Within r2SCAN+rVV10, vacancy-compensated Ba-doped Pca2₁ Hf0.5Zr0.5O2, Ba on 3.12% of cation sites and vacancies on 1.56% of O sites ((001) film with εxx = εyy = 0% in the film plane, one Zr16Hf15BaO63 SQS supercell, all polar units switched together via the tetragonal phase) (remark: the tetragonal structure is no minimum here, so the path may pass by others) is found to have an average anion displacement relative to the cations of 0.512 Å and an average dynamical charge per anion along the switching path of -1.97 e.
Within r2SCAN+rVV10, Ca-doped wurtzite ZnS with Ca on 8.33% of cation sites (zero pressure, single Zn44Ca4S48 SQS realization, uniform (no nucleation or domain walls) switching through the layered hexagonal structure) is found to have an average anion displacement relative to the cations of 1.530 Å and an average dynamical charge per anion along the switching path of -1.99 e.
polar o-HfO2 co-doped on the cation sublattice with Y (6.25%) and Nb (6.25%) ((001) epitaxial film, biaxial strain of -2%, alloy modelled by one Hf28Y2Nb2O64 SQS, spatially uniform switching by oxygen transit through the metal planes, via Pbcm) was studied in r2SCAN+rVV10, where its average anion displacement relative to the cations equals 0.681 Å and its average dynamical charge per anion along the switching path equals -1.97 e.
Within r2SCAN+rVV10, vacancy-compensated Sc-doped Pca2₁ HfO2, Sc on 12.5% of cation sites and vacancies on 3.12% of O sites ((111) film with εxx = εyy = -2% in the film plane, one Hf28Sc4O62 SQS supercell, all polar units switched together via the tetragonal phase) (remark: includes an atom's hop to another site; the tetragonal structure is distorted) is found to have an average anion displacement relative to the cations of 0.552 Å and an average dynamical charge per anion along the switching path of -1.98 e.
polar orthorhombic (Pca21) HfO2 with Y on 6.25% of the cation sites and compensating vacancies on 1.56% of the O sites ((111) film at -1% biaxial strain, one quasi-random Hf30Y2O63 cell, uniform polarization reversal with the polar and spacer layers swapping roles) was studied in r2SCAN+rVV10, where its average anion displacement relative to the cations equals 0.554 Å and its average dynamical charge per anion along the switching path equals -1.95 e.
polar o-HfO2 co-doped on the cation sublattice with Ca (6.25%) and W (6.25%) (unstressed, one Hf28Ca2W2O64 SQS, uniform polarization inversion, SA-type oxygen displacement across the cation planes, Pbcm structure on the path) was studied in r2SCAN+rVV10, where its average anion displacement relative to the cations equals 0.698 Å and its average dynamical charge per anion along the switching path equals -2.03 e.
vacancy-compensated Gd-doped Pca2₁ Hf0.25Zr0.75O2, Gd on 6.25% of cation sites and vacancies on 1.56% of O sites (no applied stress, one quasirandom Zr23Hf7Gd2O63 supercell, single-domain homogeneous reversal by way of the T phase (P4_2/nmc)) was studied in r2SCAN+rVV10, where its average anion displacement relative to the cations equals 0.532 Å and its average dynamical charge per anion along the switching path equals -1.97 e.
vacancy-compensated Sc-doped Pca2₁ Hf0.25Zr0.75O2, Sc on 6.25% of cation sites and vacancies on 1.56% of O sites (no applied stress, one quasirandom Zr23Hf7Sc2O63 supercell, single-domain homogeneous reversal by way of the T phase (P4_2/nmc)) was studied in r2SCAN+rVV10, where its average anion displacement relative to the cations equals 0.540 Å and its average dynamical charge per anion along the switching path equals -1.97 e.
polar o-HfO2 co-doped on the cation sublattice with Si (6.25%) and Sn (6.25%) (unstressed, one Hf28Si2Sn2O64 SQS, uniform polarization inversion, SA-type oxygen displacement across the cation planes, Pbcm structure on the path) was studied in r2SCAN+rVV10 (remark: the polar phase is strongly distorted), where its average anion displacement relative to the cations equals 0.904 Å and its average dynamical charge per anion along the switching path equals -2.04 e.
wurtzite-structure Zn0.67Mg0.33O with 8.33% cation-site occupancy by indium and 4.17% charge-compensating metal-site vacancies (zero pressure, single Zn26Mg16In4O48 SQS realization, uniform (no nucleation or domain walls) switching through the layered hexagonal structure) was studied in r2SCAN+rVV10, where its average anion displacement relative to the cations equals 0.861 Å and its average dynamical charge per anion along the switching path equals -2.04 e.
Within r2SCAN+rVV10, polar o-HfO2 co-doped on the cation sublattice with Sr (6.25%) and Ta (12.5%) (fully relaxed at zero stress, one Hf26Ta4Sr2O64 special quasirandom structure, uniform switching path that exchanges the polar and spacer layers) is found to have an average anion displacement relative to the cations of 0.539 Å and an average dynamical charge per anion along the switching path of -1.97 e.
Within r2SCAN+rVV10, lithium- and silicon-codoped wurtzite GaN, with 4.17% and 8.33% of cation sites occupied, respectively (zero pressure, single Ga42Si4Li2N48 SQS realization, uniform (no nucleation or domain walls) switching through the layered hexagonal structure) is found to have an average anion displacement relative to the cations of 1.265 Å and an average dynamical charge per anion along the switching path of -2.97 e.
Within r2SCAN+rVV10, polar o-ZrO2 co-doped on the cation sublattice with Y (6.25%) and V (6.25%) (unstressed, one Zr28Y2V2O64 SQS, uniform polarization inversion, SA-type oxygen displacement across the cation planes, Pbcm structure on the path) is found to have an average anion displacement relative to the cations of 0.841 Å and an average dynamical charge per anion along the switching path of -2.03 e.
Within r2SCAN+rVV10, calcium- and titanium-codoped wurtzite AlN, with 16.7% and 16.7% of cation sites occupied, respectively (film orientation (0001), biaxial strain -1%, one Al32Ca8Ti8N48 SQS, switching path: uniform, via layered hexagonal) is found to have an average anion displacement relative to the cations of 1.190 Å and an average dynamical charge per anion along the switching path of -3.00 e.
Within r2SCAN+rVV10, polar orthorhombic (Pca21) Hf0.5Zr0.5O2 with La on 6.25% of the cation sites and Cl on 3.12% of the anion sites (stress-free, one quasi-random Hf15Zr15La2O62Cl2 cell, uniform polarization reversal with oxygen crossing the cation planes, through Pbcm) is found to have an average anion displacement relative to the cations of 0.634 Å and an average dynamical charge per anion along the switching path of -2.02 e.
Within r2SCAN+rVV10, zinc- and titanium-codoped wurtzite AlN, with 8.33% and 8.33% of cation sites occupied, respectively (film orientation (0001), biaxial strain 0%, one Al40Zn4Ti4N48 SQS, switching path: uniform, via layered hexagonal) is found to have an average anion displacement relative to the cations of 1.159 Å and an average dynamical charge per anion along the switching path of -2.99 e.
Within r2SCAN+rVV10, polar o-ZrO2 co-doped on the cation sublattice with Mg (3.12%) and W (3.12%) (fully relaxed at zero stress, one Zr30MgWO64 special quasirandom structure, uniform switching path that exchanges the polar and spacer layers) is found to have an average anion displacement relative to the cations of 0.561 Å and an average dynamical charge per anion along the switching path of -1.98 e.
Within r2SCAN+rVV10, wurtzite-structure Zn0.67Mg0.33O with 12.5% cation-site occupancy by indium and 6.25% charge-compensating metal-site vacancies (zero pressure, single Zn23Mg16In6O48 SQS realization, uniform (no nucleation or domain walls) switching through the layered hexagonal structure) is found to have an average anion displacement relative to the cations of 0.773 Å and an average dynamical charge per anion along the switching path of -2.02 e.
vacancy-compensated Zn-doped Pca2₁ Hf0.5Zr0.5O2, Zn on 3.12% of cation sites and vacancies on 1.56% of O sites ((111) epitaxial film, biaxial strain of 0%, alloy modelled by one Zr16Hf15ZnO63 SQS, spatially uniform switching by oxygen transit through the metal planes, via Pbcm) was studied in r2SCAN+rVV10, where its average anion displacement relative to the cations equals 0.706 Å and its average dynamical charge per anion along the switching path equals -2.01 e.
Within r2SCAN+rVV10, polar orthorhombic (Pca21) Hf0.5Zr0.5O2 with N on 3.12% of the anion sites and compensating vacancies on 1.56% of the O sites ((001) film at 0% biaxial strain, one quasi-random Hf16Zr16O61N2 cell, uniform polarization reversal with the polar and spacer layers swapping roles) is found to have an average anion displacement relative to the cations of 0.553 Å and an average dynamical charge per anion along the switching path of -1.99 e.
Within r2SCAN+rVV10, polar o-HfO2 co-doped on the cation sublattice with Sr (6.25%) and W (6.25%) (no applied stress, one quasirandom Hf28Sr2W2O64 supercell, single-domain homogeneous reversal by way of the T phase (P4_2/nmc)) is found to have an average anion displacement relative to the cations of 0.555 Å and an average dynamical charge per anion along the switching path of -1.96 e.
oxygen-deficient ferroelectric o-phase Hf0.5Zr0.5O2 (Pca2_1), uncompensated, O-site vacancy fraction 3.12% ((111) film with εxx = εyy = 0% in the film plane, one Hf16Zr16O62 SQS supercell, all polar units switched together via the tetragonal phase) was studied in r2SCAN+rVV10, where its average anion displacement relative to the cations equals 0.612 Å and its average dynamical charge per anion along the switching path equals -1.96 e.
polar o-HfO2 co-doped on the cation sublattice with La (6.25%) and V (6.25%) (no applied stress, one quasirandom Hf28La2V2O64 supercell, single-domain homogeneous reversal by way of the T phase (P4_2/nmc)) was studied in r2SCAN+rVV10 (remark: the tetragonal structure is distorted), where its average anion displacement relative to the cations equals 0.477 Å and its average dynamical charge per anion along the switching path equals -1.94 e.
beryllium- and silicon-codoped wurtzite GaN, with 16.7% and 16.7% of cation sites occupied, respectively (zero pressure, single Ga32Be8Si8N48 SQS realization, uniform (no nucleation or domain walls) switching through the layered hexagonal structure) was studied in r2SCAN+rVV10, where its average anion displacement relative to the cations equals 1.236 Å and its average dynamical charge per anion along the switching path equals -2.97 e.
Within r2SCAN+rVV10, w-GaN with 2.08% P on the anion sublattice (Ga48PN47 cell relaxed to zero stress, spatially uniform P reversal passing through the layered hexagonal configuration) is found to have an average anion displacement relative to the cations of 1.283 Å and an average dynamical charge per anion along the switching path of -2.97 e.
polar orthorhombic (Pca21) Hf0.5Zr0.5O2 with Mg on 3.12% of the cation sites, compensating vacancies on 1.56% of the O sites and uncompensated vacancies on 1.56% of the O sites (stress-free, one quasi-random Zr16Hf15MgO62 cell, uniform polarization reversal with the polar and spacer layers swapping roles) was studied in r2SCAN+rVV10, where its average anion displacement relative to the cations equals 0.532 Å and its average dynamical charge per anion along the switching path equals -2.00 e.
polar orthorhombic (Pca21) HfO2 with Sr on 6.25% of the cation sites and Mo on 6.25% of the cation sites (stress-free, one quasi-random Hf28Sr2Mo2O64 cell, uniform polarization reversal with oxygen crossing the cation planes, through Pbcm) was studied in r2SCAN+rVV10, where its average anion displacement relative to the cations equals 0.713 Å and its average dynamical charge per anion along the switching path equals -2.02 e.
Within r2SCAN+rVV10, wurtzite AlN with Zr on 6.25% of the cation sites and compensating vacancies on 2.08% of the cation sites ((0001) film at +1% biaxial strain, one quasi-random Al44Zr3N48 cell, uniform polarization reversal through the layered hexagonal structure) is found to have an average anion displacement relative to the cations of 1.077 Å and an average dynamical charge per anion along the switching path of -3.01 e.
polar orthorhombic (Pca21) HfO2 with Y on 3.12% of the cation sites and H on 1.56% of the anion sites (stress-free, one quasi-random Hf31YO63H cell, uniform polarization reversal with oxygen crossing the cation planes, through Pbcm) was studied in r2SCAN+rVV10, where its average anion displacement relative to the cations equals 0.698 Å and its average dynamical charge per anion along the switching path equals -2.00 e.
Within r2SCAN+rVV10, vacancy-compensated Mg-doped Pca2₁ Hf0.5Zr0.5O2, Mg on 6.25% of cation sites and vacancies on 3.12% of O sites ((001) epitaxial film, biaxial strain of -2%, alloy modelled by one Hf15Zr15Mg2O62 SQS, spatially uniform switching by oxygen transit through the metal planes, via Pbcm) is found to have an average anion displacement relative to the cations of 0.751 Å and an average dynamical charge per anion along the switching path of -1.95 e.
Within r2SCAN+rVV10, vacancy-compensated Sr-doped Pca2₁ Hf0.5Zr0.5O2, Sr on 3.12% of cation sites and vacancies on 1.56% of O sites ((111) epitaxial film, biaxial strain of -1%, alloy modelled by one Zr16Hf15SrO63 SQS, spatially uniform switching where the spacer layers turn polar and the polar layers turn into spacers) is found to have an average anion displacement relative to the cations of 0.545 Å and an average dynamical charge per anion along the switching path of -1.96 e.
polar o-Hf0.5Zr0.5O2 co-doped on the cation sublattice with Zn (3.12%) and W (3.12%) (fully relaxed at zero stress, one Hf15Zr15ZnWO64 special quasirandom structure, uniform switching path that exchanges the polar and spacer layers) was studied in r2SCAN+rVV10, where its average anion displacement relative to the cations equals 0.560 Å and its average dynamical charge per anion along the switching path equals -1.97 e.